DFT results

HISS gives ZrSc2CuO [P4/mmm] a lowest q = 0 optical phonon frequency ν_opt (minus sign if imaginary) of 114.2 cm-1.

PET-MAD-S 1.6 (machine-learned potential) predicts that PdV2SrO8 [P-3] has a lowest q = 0 optical phonon frequency ν_opt (minus sign if imaginary) of 54.32 cm-1.

WC predicts that CuAu5 [P4/mmm] has an average DOS within approximately ±0.2 eV of the Fermi level of 0.276 states/eV per atom.

LDA predicts that Mn2CaP2 [P-3m1] (uniaxially strained by -1.5% along [0001]) has a magnetization M of 0.8 μ_B/atom.

HSE06 predicts that Al2InN3 [Cmc21] has a theoretical bandgap energy of 3.5 eV.

BEEF-vdW gives PbCdSn2Te4 [P2/m] a cell volume per atom of 34 Å3/atom.

HSE06 gives VNbHfSrO8 [Cm] a highest Γ-point phonon frequency of the simulation cell of 988.1 cm-1 and an energy of mixing ΔE_mix (reference states: SrHfV2O8 and SrHfNb2O8, both in space group C2/m) of 5.745 meV/atom.

PBEsol predicts that Cd4BeS5 [I-4] (at 0.5 GPa) has a lowest q = 0 optical phonon frequency ν_opt (minus sign if imaginary) of 61.93 cm-1, a mean electronic dielectric constant ε∞ of 6.209, a static refractive index n(0) averaged over directions of 2.492 and an optical anisotropy Δn (ne − no) of 0.009.

HSE06 predicts that Nb4Hf [Fmmm] has an average DOS within approximately ±0.4 eV of the Fermi level of 1.093 states/eV per atom.

PBEsol gives Al6GaBN8 [P-4m2] (+1% (001) biaxial strain) (remark: without LO-TO splitting) a highest Γ-point phonon frequency of 812 cm-1.

WC gives BeCd5Te6 [R3] (remark: doubtful: it includes the strain energy of another functional's geometry) a formation energy from the elements of -0.3 eV atom⁻¹.

DD-RSH-CAM gives zinc-blende SiGe [F-43m] (+1.2% uniaxial strain along [001]) a theoretical direct band gap of 2.293 eV.

PBEsol gives InNiY [P-62m] (remark: without LO-TO splitting) a highest Γ-point phonon frequency of 205 cm-1.

SevenNet-l3i5 (machine-learned potential) gives Al3PdIr2Ti3 [P-62m] a lowest q = 0 optical phonon frequency ν_opt (minus sign if imaginary) of 67.76 cm-1.

rSCAN gives ZrNbTiN3 [P6322] an average DOS within approximately ±0.4 eV of the Fermi level of 0.532 states/eV per atom.

LDA gives Cd2RbCsP2 [P4mm] (-0.8% (001) biaxial strain) a cell volume per atom of 26 Å3/atom.